crystal, case, functional, remark, ¹⁷O quadrupole coupling C_Q (eQV_zz/h) [MHz], asymmetry η_Q of the quadrupole coupling tensor
"a-InGaZnO₄ (low density, 5.24 g/cc)", "O atom (bonded to 1 In and 3 Zn; 3.53 Å from the defect) at an O vacancy (charge 0; the missing O was bonded to 2 In and 2 Zn; nearest metals In at 1.8 Å, In at 2.2 Å, Zn at 2.5 Å and Zn at 2.6 Å)", r2SCAN, "such values missed their lab check; a learned potential made the glass; the sign means little, as η is near 1", 3.21, 0.90